Compound; Symmetry; System; Theory; Remark; Surface energy [J/m²]
monoclinic Ge2Sb2Te5; Cm; (010) slab, t_film = 9.0 Å; optB88-vdW; doubtful: it includes the strain energy of another functional's geometry; 0.35
rhombohedral AuAg; R-3m; (11-20) slab, t_film = 8.8 Å; EAM (force field); -; 1.13